Simulation summary

Formula & Symmetry & Case & Theory & Remark & Result \\
\hline
C26H12Se8 & P-1 & on the lattice of C26H12S8 & r²SCAN+D3(BJ) & - & electron band mass 2.25 m₀ \\
MoIr3Co2 & P-6m2 & - & DFT (r2SCAN) & - & V/N 14 Å³/atom \\
TiNb2In & P42/mmc & - & PET-OMat-S (machine-learned potential) & without LO-TO splitting & top zone-centre optical mode 269 cm^-1 \\
TiVAl & I4mm & - & MACE-MPA-0 (machine-learned potential) & - & G_VRH 40.06 GPa; isotropic Young's modulus in the Voigt–Reuss–Hill (VRH) scheme 106.9 GPa; elastic constant C11 120.9 GPa; elastic constant C12 107.9 GPa; elastic constant C13 85.64 GPa; elastic constant C33 173.5 GPa \\
TaV2Nb2Si10 & I4/mmm & - & DFT (r2SCAN) & - & density of states N(E) averaged over approximately E_F ± 0.4 eV 0.343 states/eV per atom \\
CdSb2 & I4122 & - & hybrid DFT (HSE06) & - & calculated E_g (direct) 0.687 eV \\
Nb2GaC & R-3m & - & DFT (r2SCAN) & - & V/N 15 Å³/atom \\
V2MoO6 & P-31m & - & DFT (r2SCAN) & - & V/N 10 Å³/atom \\
Sc3CoPt2 & P4/mmm & at 4 GPa & DFT (PBEsol) & - & V/N 16 Å³/atom \\
CClN & P4/nmm & - & DFT-LDA & - & electron band mass 1.21 m₀ \\
HfTaGe & P4/nmm & - & PET-OMat-S (machine-learned potential) & without LO-TO splitting & top zone-centre optical mode 236 cm^-1 \\
AgInSe2 & P42/m & +1% uniaxial strain along [100], other dimensions held & DFT (r2SCAN) & doubtful & directionally averaged hole effective mass (harmonic mean) 0.846 m₀ \\
AsP3 & R3m & -0.75% biaxial strain in the (0001) plane & r²SCAN+D3(BJ) & - & lattice strain perpendicular to the (0001) planes 10.36 % \\
Ir2Co & C2/m & - & DFT (r2SCAN) & - & density of states N(E) averaged over approximately E_F ± 0.4 eV 1.011 states/eV per atom; spin polarisation near the Fermi level -5.19 %; maximum local spin moment 2.033 μ_B \\
Zr6AuSn & Pm-3 & - & r²SCAN+rVV10 & - & V/N 21 Å³/atom \\
ScGaSi2 & P-3m1 & - & DFT (r2SCAN) & - & V/N 18 Å³/atom \\
Sr2LiO2I & R-3m & - & MGGAC & - & calculated E_g (direct) 3.225 eV \\
C8H6Te2 & P21/c & - & rVV10 & doubtful & directionally averaged hole effective mass (harmonic mean) 1.046 m₀ \\
MgSe & R3m & - & DFT (r2SCAN) & - & directionally averaged hole effective mass (harmonic mean) 0.611 m₀ \\
Li2PbCrO4 & I-42m & - & SevenNet-l3i5 (machine-learned potential) & without LO-TO splitting & top zone-centre optical mode 654 cm^-1 \\
Co2PtPd & P4/mmm & -1% uniaxial strain along [001] & SevenNet-l3i5 (machine-learned potential) & - & uniaxial stress (tension positive) -1.713 GPa \\
CrPt2In & P4/mmm & +1.2% biaxial strain in the (001) plane & hybrid DFT (HSE06) & doubtful: the run may have ended in a false, metastable or unconverged electronic or spin state & maximum local spin moment 3.790 μ_B \\
Ca2V3O8 & C2/m & +1.5% biaxial strain in the (001) plane & DFT (PBEsol) & - & density of states N(E) averaged over approximately E_F ± 0.4 eV 0.499 states/eV per atom; spin polarisation near the Fermi level 71.80 %; maximum local spin moment 0.829 μ_B; strain energy 5.892 meV atom⁻¹; mean in-plane stress σ_∥ (positive = tensile) 3.211 GPa \\
Al2STe2 & Imm2 & - & PET-OMAD-S (machine-learned potential) & - & heat of formation -0.6 eV per atom \\